Calculated properties

crystal & space group & system & method & remark & result \\
\hline
alpha-Al$_{2}$O$_{3}$ & R$\bar{3}$c, No. 167 & defect pair of La replacing Al and Ge replacing Al (LaAl–GeAl), most stable geometry for each charge state & hybrid DFT (HSE06) & not checked against measurements & change in defect formation energy at -1.5% volumetric strain under hydrostatic deformation, charge state -1, Fermi level at the VBM 704 meV; change in defect formation energy at +1.5% volumetric strain under hydrostatic deformation, charge state -1, Fermi level at the VBM -691 meV; formation energy at -2% (001) biaxial strain relative to the unstrained crystal, charge state -1, Fermi level at the valence band maximum 1980 meV; formation energy at +2% (001) biaxial strain relative to the unstrained crystal, charge state -1, Fermi level at the valence band maximum -2094 meV; formation energy at -1% strain under [100] uniaxial stress relative to the unstrained crystal, charge state -1, energetically most favourable orientation, Fermi level at the valence band maximum 305 meV; formation energy at +1% strain under [100] uniaxial stress relative to the unstrained crystal, charge state -1, energetically most favourable orientation, Fermi level at the valence band maximum -402 meV \\
Ge & - & Cd on a lattice site (CdGe), most stable geometry for each charge state & hybrid DFT (HSE06) & - & change in defect formation energy at -1.5% volumetric strain under hydrostatic deformation, charge state -1, Fermi level at the VBM 79 meV; change in defect formation energy at +1.5% volumetric strain under hydrostatic deformation, charge state -1, Fermi level at the VBM -79 meV; strain-induced change in formation energy of the defect in charge state -1 with the Fermi level at the valence band maximum, most favourable orientation, (001) biaxial strain of -2% -42 meV; strain-induced change in formation energy of the defect in charge state -1 with the Fermi level at the valence band maximum, most favourable orientation, (001) biaxial strain of +2% -397 meV; formation energy at -1% strain under [110] uniaxial stress relative to the unstrained crystal, charge state -1, energetically most favourable orientation, Fermi level at the valence band maximum -83 meV; formation energy at +1% strain under [110] uniaxial stress relative to the unstrained crystal, charge state -1, energetically most favourable orientation, Fermi level at the valence band maximum -102 meV \\
cubic SZn & - & S-on-Zn antisite (SZn), most stable geometry for each charge state & hybrid DFT (HSE06) & not checked against measurements & change in defect formation energy at -1.5% volumetric strain under hydrostatic deformation, charge state +1, Fermi level at the VBM 113 meV; change in defect formation energy at +1.5% volumetric strain under hydrostatic deformation, charge state +1, Fermi level at the VBM -119 meV; strain-induced change in formation energy of the defect in charge state +1 with the Fermi level at the valence band maximum, most favourable orientation, (001) biaxial strain of -2% 66 meV; strain-induced change in formation energy of the defect in charge state +1 with the Fermi level at the valence band maximum, most favourable orientation, (001) biaxial strain of +2% -94 meV; formation energy at -1% strain under [110] uniaxial stress relative to the unstrained crystal, charge state +1, energetically most favourable orientation, Fermi level at the valence band maximum 7 meV; formation energy at +1% strain under [110] uniaxial stress relative to the unstrained crystal, charge state +1, energetically most favourable orientation, Fermi level at the valence band maximum -29 meV \\
rhombohedral perovskite AlLaO$_{3}$ & - & defect pair of an Al monovacancy and F replacing O (VAl–FO), most stable geometry for each charge state & hybrid DFT (HSE06) & rough, as the host's stress is far from linear; not checked against measurements & change in defect formation energy at -1.5% volumetric strain under hydrostatic deformation, charge state -2, Fermi level at the VBM 128 meV; change in defect formation energy at +1.5% volumetric strain under hydrostatic deformation, charge state -2, Fermi level at the VBM -144 meV; formation energy at +2% (001) biaxial strain relative to the unstrained crystal, charge state -2, Fermi level at the valence band maximum -568 meV; formation energy at -1% strain under [100] uniaxial stress relative to the unstrained crystal, charge state -2, energetically most favourable orientation, Fermi level at the valence band maximum -147 meV; formation energy at +1% strain under [100] uniaxial stress relative to the unstrained crystal, charge state -2, energetically most favourable orientation, Fermi level at the valence band maximum -127 meV \\
hexagonal La$_{2}$O$_{3}$ & P$\bar{3}$m1, No. 164 & defect pair of interstitial O and Ge replacing La (O$_{\mathrm{i}}$–Ge$_{\mathrm{La}}$), most stable geometry for each charge state & hybrid DFT (HSE06) & the supercell may bias an open shell's anisotropy; not checked against measurements & change in defect formation energy at -1.5% volumetric strain under hydrostatic deformation, charge state +2, Fermi level at the VBM 122 meV; change in defect formation energy at +1.5% volumetric strain under hydrostatic deformation, charge state +2, Fermi level at the VBM -146 meV; formation energy at -2% (001) biaxial strain relative to the unstrained crystal, charge state +2, Fermi level at the valence band maximum -283 meV; formation energy at +2% (001) biaxial strain relative to the unstrained crystal, charge state +2, Fermi level at the valence band maximum 270 meV; formation energy at -1% strain under [100] uniaxial stress relative to the unstrained crystal, charge state +2, energetically most favourable orientation, Fermi level at the valence band maximum -4 meV; formation energy at +1% strain under [100] uniaxial stress relative to the unstrained crystal, charge state +2, energetically most favourable orientation, Fermi level at the valence band maximum -18 meV \\
cubic C & Fd$\bar{3}$m, No. 227 & defect pair of interstitial C and Ge on a lattice site (C$_{\mathrm{i}}$–Ge$_{\mathrm{C}}$), most stable geometry for each charge state & hybrid DFT (HSE06) & - & change in defect formation energy at -1.5% volumetric strain under hydrostatic deformation, charge state +1, Fermi level at the VBM 934 meV; change in defect formation energy at +1.5% volumetric strain under hydrostatic deformation, charge state +1, Fermi level at the VBM -910 meV; strain-induced change in formation energy of the defect in charge state +1 with the Fermi level at the valence band maximum, most favourable orientation, (001) biaxial strain of -2% 1684 meV; strain-induced change in formation energy of the defect in charge state +1 with the Fermi level at the valence band maximum, most favourable orientation, (001) biaxial strain of +2% -2324 meV; formation energy at -1% strain under [110] uniaxial stress relative to the unstrained crystal, charge state +1, energetically most favourable orientation, Fermi level at the valence band maximum 379 meV; formation energy at +1% strain under [110] uniaxial stress relative to the unstrained crystal, charge state +1, energetically most favourable orientation, Fermi level at the valence band maximum -607 meV \\
cuprite Cu$_{2}$O & - & defect pair of Cl replacing O and Cl replacing O (ClO–ClO), most stable geometry for each charge state & hybrid DFT (HSE06) & the supercell may bias an open shell's anisotropy; not checked against measurements & change in defect formation energy at -1.5% volumetric strain under hydrostatic deformation, charge state -1, Fermi level at the VBM -43 meV; change in defect formation energy at +1.5% volumetric strain under hydrostatic deformation, charge state -1, Fermi level at the VBM 15 meV; strain-induced change in formation energy of the defect in charge state -1 with the Fermi level at the valence band maximum, most favourable orientation, (001) biaxial strain of -2% -110 meV; strain-induced change in formation energy of the defect in charge state -1 with the Fermi level at the valence band maximum, most favourable orientation, (001) biaxial strain of +2% -119 meV; formation energy at -1% strain under [110] uniaxial stress relative to the unstrained crystal, charge state -1, energetically most favourable orientation, Fermi level at the valence band maximum -82 meV; formation energy at +1% strain under [110] uniaxial stress relative to the unstrained crystal, charge state -1, energetically most favourable orientation, Fermi level at the valence band maximum -54 meV \\
c-BN & - & defect pair of S replacing N and O replacing N (SN–ON), most stable geometry for each charge state & hybrid DFT (HSE06) & the pair may not be bound; not checked against measurements & change in defect formation energy at -1.5% volumetric strain under hydrostatic deformation, charge state +2, Fermi level at the VBM 387 meV; change in defect formation energy at +1.5% volumetric strain under hydrostatic deformation, charge state +2, Fermi level at the VBM -379 meV; strain-induced change in formation energy of the defect in charge state +2 with the Fermi level at the valence band maximum, most favourable orientation, (001) biaxial strain of -2% 1004 meV; strain-induced change in formation energy of the defect in charge state +2 with the Fermi level at the valence band maximum, most favourable orientation, (001) biaxial strain of +2% -429 meV; formation energy at -1% strain under [110] uniaxial stress relative to the unstrained crystal, charge state +2, energetically most favourable orientation, Fermi level at the valence band maximum 292 meV; formation energy at +1% strain under [110] uniaxial stress relative to the unstrained crystal, charge state +2, energetically most favourable orientation, Fermi level at the valence band maximum -117 meV \\
AlN & - & defect pair of a N monovacancy and Ca replacing Al (VN–CaAl), most stable geometry for each charge state & hybrid DFT (HSE06) & not checked against measurements & ΔE$_{f}$ (q = 0) at a hydrostatic volume change ΔV/V$_{0}$ = -1.5% 170 meV; ΔE$_{f}$ (q = 0) at a hydrostatic volume change ΔV/V$_{0}$ = +1.5% -176 meV; strain-induced shift in formation energy under -2% in-plane biaxial strain on (001), charge state q = 0 409 meV; strain-induced shift in formation energy under +2% in-plane biaxial strain on (001), charge state q = 0 -477 meV; change in defect formation energy at -1% strain under uniaxial stress along [100] for charge state 0, most favorable orientation 42 meV; change in defect formation energy at +1% strain under uniaxial stress along [100] for charge state 0, most favorable orientation -98 meV \\
zinc-blende SiGe & F-43m & Tc on Si's site, an ordered alloy, in its lowest form at each charge & hybrid DFT (HSE06) & not checked against measurements & change in defect formation energy at -1.5% volumetric strain under hydrostatic deformation, charge state +1, Fermi level at the VBM 37 meV; change in defect formation energy at +1.5% volumetric strain under hydrostatic deformation, charge state +1, Fermi level at the VBM -36 meV; formation energy at +1% strain under [110] uniaxial stress relative to the unstrained crystal, charge state +1, energetically most favourable orientation, Fermi level at the valence band maximum 23 meV \\
3C-CSi & F$\bar{4}$3m, No. 216 & defect pair of a C monovacancy and Al replacing Si (VC–AlSi), most stable geometry for each charge state & hybrid DFT (HSE06) & not checked against measurements & ΔE$_{f}$ (q = 0) at a hydrostatic volume change ΔV/V$_{0}$ = -1.5% 22 meV; ΔE$_{f}$ (q = 0) at a hydrostatic volume change ΔV/V$_{0}$ = +1.5% -33 meV; strain-induced change in formation energy of the defect in charge state 0, most favourable orientation, (001) biaxial strain of -2% -206 meV; strain-induced change in formation energy of the defect in charge state 0, most favourable orientation, (001) biaxial strain of +2% -176 meV; change in defect formation energy at -1% strain under uniaxial stress along [110] for charge state 0, most favorable orientation -60 meV; change in defect formation energy at +1% strain under uniaxial stress along [110] for charge state 0, most favorable orientation -92 meV \\
Si & - & defect pair of a Na interstitial defect and Pt on a lattice site (Na$_{\mathrm{i}}$–Pt$_{\mathrm{Si}}$), most stable geometry for each charge state & hybrid DFT (HSE06) & the spin is unsure & change in defect formation energy at -1.5% volumetric strain under hydrostatic deformation, charge state -1, Fermi level at the VBM 112 meV; change in defect formation energy at +1.5% volumetric strain under hydrostatic deformation, charge state -1, Fermi level at the VBM -111 meV; strain-induced change in formation energy of the defect in charge state -1 with the Fermi level at the valence band maximum, most favourable orientation, (001) biaxial strain of -2% -88 meV; strain-induced change in formation energy of the defect in charge state -1 with the Fermi level at the valence band maximum, most favourable orientation, (001) biaxial strain of +2% -671 meV; formation energy at -1% strain under [110] uniaxial stress relative to the unstrained crystal, charge state -1, energetically most favourable orientation, Fermi level at the valence band maximum -83 meV; formation energy at +1% strain under [110] uniaxial stress relative to the unstrained crystal, charge state -1, energetically most favourable orientation, Fermi level at the valence band maximum -166 meV \\
InP & - & defect pair of S replacing P and C replacing P (SP–CP), most stable geometry for each charge state & hybrid DFT (HSE06) & - & ΔE$_{f}$ (q = 0) at a hydrostatic volume change ΔV/V$_{0}$ = -1.5% -138 meV; ΔE$_{f}$ (q = 0) at a hydrostatic volume change ΔV/V$_{0}$ = +1.5% 132 meV; strain-induced change in formation energy of the defect in charge state 0, most favourable orientation, (001) biaxial strain of -2% -180 meV; strain-induced change in formation energy of the defect in charge state 0, most favourable orientation, (001) biaxial strain of +2% 150 meV; change in defect formation energy at -1% strain under uniaxial stress along [110] for charge state 0, most favorable orientation -45 meV; change in defect formation energy at +1% strain under uniaxial stress along [110] for charge state 0, most favorable orientation 34 meV \\
OZn & - & defect pair of Al replacing Zn and Ag replacing Zn (AlZn–AgZn), most stable geometry for each charge state & hybrid DFT (HSE06) & not checked against measurements & ΔE$_{f}$ (q = 0) at a hydrostatic volume change ΔV/V$_{0}$ = -1.5% 53 meV; ΔE$_{f}$ (q = 0) at a hydrostatic volume change ΔV/V$_{0}$ = +1.5% -53 meV; strain-induced shift in formation energy under -2% in-plane biaxial strain on (001), charge state q = 0 74 meV; strain-induced shift in formation energy under +2% in-plane biaxial strain on (001), charge state q = 0 -102 meV; change in defect formation energy at -1% strain under uniaxial stress along [100] for charge state 0, most favorable orientation 5 meV; change in defect formation energy at +1% strain under uniaxial stress along [100] for charge state 0, most favorable orientation -25 meV \\
HfO$_{4}$Zr & Pc, No. 7 & defect pair of Sc replacing Hf and N replacing O (ScHf–NO), ordered alloy, ground-state structure in each charge state & hybrid DFT (HSE06) & not checked against measurements & ΔE$_{f}$ (q = 0) at a hydrostatic volume change ΔV/V$_{0}$ = -1.5% 83 meV; ΔE$_{f}$ (q = 0) at a hydrostatic volume change ΔV/V$_{0}$ = +1.5% -86 meV; strain-induced shift in formation energy under -2% in-plane biaxial strain on (001), charge state q = 0 19 meV; strain-induced shift in formation energy under +2% in-plane biaxial strain on (001), charge state q = 0 -64 meV; formation energy change ΔE$_{form}$ of the defect in charge state 0 (uniaxial stress ∥ [100], -1% strain) -58 meV; formation energy change ΔE$_{form}$ of the defect in charge state 0 (uniaxial stress ∥ [100], +1% strain) 50 meV \\
m-HfO$_{2}$ & - & defect pair of a Cu interstitial defect and La replacing Hf (Cu$_{\mathrm{i}}$–La$_{\mathrm{Hf}}$), most stable geometry for each charge state & hybrid DFT (HSE06) & not checked against measurements & ΔE$_{f}$ (q = 0) at a hydrostatic volume change ΔV/V$_{0}$ = -1.5% 338 meV; ΔE$_{f}$ (q = 0) at a hydrostatic volume change ΔV/V$_{0}$ = +1.5% -372 meV; strain-induced shift in formation energy under -2% in-plane biaxial strain on (001), charge state q = 0 702 meV; strain-induced shift in formation energy under +2% in-plane biaxial strain on (001), charge state q = 0 -748 meV; formation energy change ΔE$_{form}$ of the defect in charge state 0 (uniaxial stress ∥ [100], -1% strain) 112 meV; formation energy change ΔE$_{form}$ of the defect in charge state 0 (uniaxial stress ∥ [100], +1% strain) -122 meV \\
sinoite (N$_{2}$OSi$_{2}$) & - & defect pair of a N-on-O antisite and C replacing N (NO–CN), most stable geometry for each charge state & hybrid DFT (HSE06) & the supercell may bias an open shell's anisotropy; not checked against measurements & change in defect formation energy at -1.5% volumetric strain under hydrostatic deformation, charge state +1, Fermi level at the VBM -47 meV; change in defect formation energy at +1.5% volumetric strain under hydrostatic deformation, charge state +1, Fermi level at the VBM 34 meV; formation energy at -2% (001) biaxial strain relative to the unstrained crystal, charge state +1, Fermi level at the valence band maximum -327 meV; formation energy at +2% (001) biaxial strain relative to the unstrained crystal, charge state +1, Fermi level at the valence band maximum 182 meV; ΔE$_{f}$ (q = +1, E$_{F}$ = E$_{VBM}$) at -1% strain under uniaxial stress along [100] -136 meV; ΔE$_{f}$ (q = +1, E$_{F}$ = E$_{VBM}$) at +1% strain under uniaxial stress along [100] 126 meV \\
GaN & - & defect pair of a Be interstitial defect and Mn replacing Ga (Be$_{\mathrm{i}}$–Mn$_{\mathrm{Ga}}$), most stable geometry for each charge state & hybrid DFT (HSE06) & not checked against measurements & change in defect formation energy at -1.5% volumetric strain under hydrostatic deformation, charge state +2, Fermi level at the VBM 157 meV; change in defect formation energy at +1.5% volumetric strain under hydrostatic deformation, charge state +2, Fermi level at the VBM -154 meV; formation energy at -2% (001) biaxial strain relative to the unstrained crystal, charge state +2, Fermi level at the valence band maximum 453 meV; formation energy at +2% (001) biaxial strain relative to the unstrained crystal, charge state +2, Fermi level at the valence band maximum -191 meV; formation energy at -1% strain under [100] uniaxial stress relative to the unstrained crystal, charge state +2, energetically most favourable orientation, Fermi level at the valence band maximum 150 meV; formation energy at +1% strain under [100] uniaxial stress relative to the unstrained crystal, charge state +2, energetically most favourable orientation, Fermi level at the valence band maximum -8 meV \\
TeZn & - & defect pair of Al replacing Zn and Al replacing Zn (AlZn–AlZn), most stable geometry for each charge state & hybrid DFT (HSE06) & not checked against measurements & ΔE$_{f}$ (q = 0) at a hydrostatic volume change ΔV/V$_{0}$ = -1.5% 25 meV; ΔE$_{f}$ (q = 0) at a hydrostatic volume change ΔV/V$_{0}$ = +1.5% -30 meV; strain-induced change in formation energy of the defect in charge state 0, most favourable orientation, (001) biaxial strain of -2% -18 meV; strain-induced change in formation energy of the defect in charge state 0, most favourable orientation, (001) biaxial strain of +2% -59 meV; change in defect formation energy at -1% strain under uniaxial stress along [110] for charge state 0, most favorable orientation -12 meV; change in defect formation energy at +1% strain under uniaxial stress along [110] for charge state 0, most favorable orientation -32 meV \\
beta-Ga2O3 & C2/m & Fe on Ga's site next to interstitial H, in its lowest form at each charge & hybrid DFT (HSE06) & the supercell may bias an open shell's anisotropy; not checked against measurements & ΔE$_{f}$ (q = 0) at a hydrostatic volume change ΔV/V$_{0}$ = -1.5% 106 meV; ΔE$_{f}$ (q = 0) at a hydrostatic volume change ΔV/V$_{0}$ = +1.5% -106 meV; strain-induced shift in formation energy under -2% in-plane biaxial strain on (001), charge state q = 0 263 meV; strain-induced shift in formation energy under +2% in-plane biaxial strain on (001), charge state q = 0 -255 meV; formation energy change ΔE$_{form}$ of the defect in charge state 0 (uniaxial stress ∥ [100], -1% strain) 42 meV; formation energy change ΔE$_{form}$ of the defect in charge state 0 (uniaxial stress ∥ [100], +1% strain) -40 meV \\
m-O$_{2}$Zr & - & defect pair of Nb replacing Zr and Ca replacing Zr (NbZr–CaZr), most stable geometry for each charge state & hybrid DFT (HSE06) & not checked against measurements & change in defect formation energy at -1.5% volumetric strain under hydrostatic deformation, charge state -1, Fermi level at the VBM 67 meV; change in defect formation energy at +1.5% volumetric strain under hydrostatic deformation, charge state -1, Fermi level at the VBM -65 meV; formation energy at -2% (001) biaxial strain relative to the unstrained crystal, charge state -1, Fermi level at the valence band maximum 190 meV; formation energy at +2% (001) biaxial strain relative to the unstrained crystal, charge state -1, Fermi level at the valence band maximum -177 meV; ΔE$_{f}$ (q = -1, E$_{F}$ = E$_{VBM}$) at -1% strain under uniaxial stress along [100] 53 meV; ΔE$_{f}$ (q = -1, E$_{F}$ = E$_{VBM}$) at +1% strain under uniaxial stress along [100] -56 meV \\